zinc selenide ZnSe (F-43m), Se vacancy at the (111) coherent twin boundary, rotational twin, charge state 0
functional: r2SCAN meta-GGA
V_rel (far from the fault): -14.5 Å³

titanium nitride TiN (Fm-3m), interstitial Cl atom, most stable configuration, Cl on the site of a displaced N atom, 6 Ti and 6 N neighboring Cl, host N left off lattice positions
functional: r2SCAN meta-GGA
remark: rough, from a coarse k-mesh
defect relaxation volume: 23.0 Å³